Calculated properties

r2SCAN predicts that AgNiRhF6 [P4_2nm, no. 102] has a largest on-site spin moment of 1.760 Bohr magnetons.
PET-OMat-S+D3(BJ) (machine-learned potential) predicts that Ga6AlP7 [R3m, no. 160] (+3% uniaxial strain along [11-20]) has a volume per atom of 20.5 Å^3/atom.
r2SCAN+rVV10 gives CdPbO2 [P4mm] a volume per atom of 17.5 Å^3/atom.
PET-OMat-S (machine-learned potential) predicts that WRe3Te8 [Imm2, no. 44] (remark: doubtful: it includes the strain energy of another functional's geometry) has an E_form of 0.12 eV atom⁻¹.